Calculated properties

When ordered PbS0.5Te0.5 in R-3m, rhombohedral (+1% biaxial (11-20) strain at constant perpendicular cell length) is calculated with PET-OMAD-S (machine-learned potential), the E_strain is 1.997 meV atom⁻¹ and the avg. in-plane stress (+ = tension) is 1.057 GPa.
We ran PBEsol on a sheet of bismuth trichloride (BiCl3) (isotropic in-plane strain of -2.4%) and found that its E_strain is 4.019 meV atom⁻¹ and its average in-plane stress (tensile positive) is -0.450 N/m.
When a sheet of lithium bromide (LiBr) (isotropic in-plane strain of +1.6%) is calculated with PBE+D4, the E_vac − E_VBM is 7.25 eV.
When a sheet of ReSSe (lattice parameters set to WSSe values) is calculated with PBE, the mean NN distance is 2.443 Å, the distance between the outermost atomic planes is 3.220 Å and the average nearest-neighbor distance at the 6-coordinate Re site is 2.476 Å.
We ran PBEsol on YAlN2 in P3m1 and found that its hole eff. mass (directional harmonic avg.) is 1.637 m0, its G_VRH is 40.48 GPa, its aggregate Young's modulus Y (VRH) is 110.8 GPa, its stiffness matrix element C11 is 204.7 GPa and its stiffness matrix element C12 is 90.86 GPa.
We ran PBE on CuTlC2O6 in R-3 and found that its computed Eg is 0.00 eV.
We ran PBE+D3(BJ) on In2TlP3 in P3m1, trigonal (+4.5% [1-100] uniaxial strain, lateral dimensions fixed) and found that its E_strain is 16.40 meV atom⁻¹ and its uniaxial stress (+ tensile, − compressive) is 4.304 GPa.
When Co4HfSc in F-43m, cubic is calculated with SevenNet-0 (machine-learned potential), the formation energy is -0.38 eV per atom.
We ran PBE on CrCdGe in Pnma, orthorhombic and found that its unit cell dimension a is 7.027 Å, its b-axis length is 4.172 Å and its cell parameter along the c axis is 7.500 Å.
We ran SevenNet-l3i5 (machine-learned potential) on Ru2CaSrO6 in I-42m, tetragonal (under uniaxial strain of +3% in the [100] direction) and found that its E_strain is 4.587 meV atom⁻¹ and its uniaxial stress (+ tensile, − compressive) is 4.041 GPa.
We ran LDA on OsNbLi2O6 in R3, rhombohedral and found that its volume per atom is 10.1 Å³/atom.
When AuLi2KO2 in I4mm, tetragonal is calculated with PBE, the electron effective mass m* is 1.14 m0.